{"formula": "two-step thermal ALD of Mo on Mo(110), with a Mo(CH₂CHCHCH₂)₃ dose followed by a 1,3-cyclohexadiene dose", "case": "doses: 10 Pa for 2 s then 100 Pa for 10 s, with 5 s purges, chd: 1,3-cyclohexadiene", "xc": "a mean-field microkinetic model on r2SCAN+rVV10//rev-vdW-DF2 (worse than guessing on published processes)", "remark": "this model missed its lab check; the precursor already loosens a ligand as it lands; the model has no sink for the precursor's carbon, so any that stays limits growth; no growth of Mo, with solid MoC favoured; that may be false, as this functional puts deposition too far uphill", "net Mo loading per cycle at T = 100 °C [atoms/nm²]": 0.00}